Compound & Space group & System & Method & Result \\
\hline
Co$_{2}$IrAl$_{4}$ & R$\bar{3}$m & - & DFT-r2SCAN & cobalt electric field gradient (EFG) asymmetry parameter 0.60; V$_{zz}$(Ir) 1.99 ×10²¹ V/m²; iridium electric field gradient (EFG) asymmetry parameter 0.06 \\
Ag$_{2}$AuF$_{6}$ & P2$_{1}$/c & - & DFT-r2SCAN & silver electric field gradient (EFG) asymmetry parameter 0.38; V$_{zz}$(Au) -16.5 ×10²¹ V/m²; gold electric field gradient (EFG) asymmetry parameter 0.33; absolute value of eQV_zz/h at the gold nucleus 218 MHz; highest pure quadrupole resonance frequency of gold 111 MHz \\
Pt$_{2}$FeGe & Fmmm & - & DFT-r2SCAN & iron electric field gradient (EFG) asymmetry parameter 0.10 \\
Y$_{3}$SnN & Cmcm & - & DFT-r2SCAN & tin electric field gradient (EFG) asymmetry parameter 0.34; V$_{zz}$(N) -0.25 ×10²¹ V/m²; nitrogen electric field gradient (EFG) asymmetry parameter 0.98; absolute value of eQV_zz/h at the nitrogen nucleus 0.124 MHz; highest pure quadrupole resonance frequency of nitrogen 0.123 MHz \\
TlAuCl2F2 & C2/c & - & r2SCAN+rVV10 & thallium electric field gradient (EFG) asymmetry parameter 0.52; V$_{zz}$(Au) 9.77 ×10²¹ V/m²; gold electric field gradient (EFG) asymmetry parameter 0.07; absolute value of eQV_zz/h at the gold nucleus 129 MHz; highest pure quadrupole resonance frequency of gold 64.6 MHz \\
CuAu$_{2}$Te$_{4}$ & C2/m & - & DFT-r2SCAN & copper electric field gradient (EFG) asymmetry parameter 0.16; V$_{zz}$(Au) 2.07 ×10²¹ V/m²; gold electric field gradient (EFG) asymmetry parameter 0.50 \\
Ba$_{2}$Ga$_{2}$Sn & C2/m & 119Sn Mössbauer spectrum & DFT-r2SCAN & tin electric field gradient (EFG) asymmetry parameter 0.09 \\
PdAu$_{3}$Ga$_{3}$ & C2/m & - & DFT-r2SCAN & palladium electric field gradient (EFG) asymmetry parameter 0.12 \\
C6H4BrHgNO2 & C2/c & - & r2SCAN+rVV10 & nitrogen electric field gradient (EFG) asymmetry parameter 0.17; V$_{zz}$(Hg) -20.4 ×10²¹ V/m²; mercury electric field gradient (EFG) asymmetry parameter 0.53 \\
CaLaAu$_{2}$ & Amm2 & - & DFT-r2SCAN & lanthanum electric field gradient (EFG) asymmetry parameter 0.57 \\
Ir$_{5}$Zn$_{2}$GaB$_{2}$ & P4/mbm & - & DFT-r2SCAN & boron electric field gradient (EFG) asymmetry parameter 0.08 \\
TlGaSnSe3 & Cmcm & - & r2SCAN+rVV10 & thallium electric field gradient (EFG) asymmetry parameter 0.49 \\
ZrFePt6 & P4/mmm, #123 & - & DFT-r2SCAN & iron electric field gradient (EFG) asymmetry parameter 0.25 \\
Sc3Zr2 & R-3m & - & DFT-r2SCAN & zirconium electric field gradient (EFG) asymmetry parameter 0.00 \\
NbMoRhPt & Pmmm & - & DFT-r2SCAN & niobium electric field gradient (EFG) asymmetry parameter 0.43; V$_{zz}$(Mo) 1.67 ×10²¹ V/m²; molybdenum electric field gradient (EFG) asymmetry parameter 0.56 \\
Ba4SrZn & P4/mmm & - & DFT-r2SCAN & strontium electric field gradient (EFG) asymmetry parameter 0.00; zinc electric field gradient (EFG) asymmetry parameter 0.00 \\